Within GAM, HgZn2Cd2STe4 (C2) is found to have an energy relative to the composition-weighted average of HgZn4STe4 and HgCd4STe4 in their I-4 forms of 2.548 meV atom⁻¹.

HgZnCd3STe4 (P1) was studied in DFT-PBEsol, where its energy relative to the composition-weighted average of HgZn4STe4 and HgCd4STe4 in their I-4 forms equals 0.915 meV atom⁻¹.